First-principles data

Crystal, Symmetry, Method, "Λ at κ_cum/κ_L = 0.5 (r2SCAN phonon BTE, 300 K) [nm]", "4-phonon to total scattering rate ratio for heat-carrying modes (phonon BTE, r2SCAN, 300 K) [%]", "κ_L(isotopically pure)/κ_L(natural) − 1 (r2SCAN, 300 K) [%]"
ordered In0.5Al0.5O, R-3m, r2SCAN, 49.8, 9.4, 0.2